| compound | space group | case | theory | result | measured |
|---|---|---|---|---|---|
| cubic strontium stannate | - | -1% [001] uniaxial strain | PBE | density 6.109 g/cm³; mean distance to the nearest neighbour 2.218 Å; shortest distance from Sn to its first shell of neighbours 2.035 Å; longest distance from Sn to its first shell of neighbours 2.060 Å; mean transverse strain 0.219 % | unstrained SrSnO3 (orthorhombic, Pnma): density 6.56 g/cm³ (powder, X-ray density) |
| Cd4MgTe5 | Imm2 | - | PBE | density 5.194 g/cm³; mean distance to the nearest neighbour 2.839 Å; lattice constant a 4.656 Å; lattice constant b 23.25 Å; lattice constant c 6.570 Å; mean distance from the Mg site to its 4 nearest neighbours 2.818 Å | - |
| In3O4Br | P4/mmm | - | PBEsol | density 6.420 g/cm³; mean distance to the nearest neighbour 2.290 Å; lattice constant a 3.847 Å; lattice constant c 8.533 Å; mean distance from the Br site to its 22 nearest neighbours 3.628 Å | - |
| SnSSe | P3m1 | - | PBE+D3(BJ) | density 5.574 g/cm³; mean distance to the nearest neighbour 2.720 Å; lattice constant a 3.730 Å; lattice constant c 22.72 Å; mean distance from the Sn site to its 6 nearest neighbours 2.736 Å | - |
| Ge6O | P-31m | - | rev-vdW-DF2 | density 6.034 g/cm³; mean distance to the nearest neighbour 2.328 Å; lattice constant a 5.527 Å; lattice constant c 4.700 Å; mean distance from the Ge site to its first shell of neighbours 2.328 Å | - |
| B33 HfPt | Cmcm | - | PBEsol | density 17.04 g/cm³; mean distance to the nearest neighbour 2.718 Å; lattice constant a 3.339 Å; lattice constant b 10.23 Å; lattice constant c 4.261 Å; mean distance from the Hf site to its 7 nearest neighbours 2.798 Å | - |
| ordered TiSe0.5S0.5 | P-6m2 | - | PBE | density 5.361 g/cm³; mean distance to the nearest neighbour 2.516 Å; lattice constant a 3.331 Å; lattice constant c 6.663 Å; mean distance from the Ti site to its 7 nearest neighbours 2.632 Å | - |
| ordered In0.6Al0.4P0.6As0.4 | Imm2 | - | PBEsol | density 4.390 g/cm³; mean distance to the nearest neighbour 2.467 Å; lattice constant a 4.084 Å; lattice constant b 4.105 Å; lattice constant c 28.93 Å; mean distance from the In site to its 4 nearest neighbours 2.560 Å | - |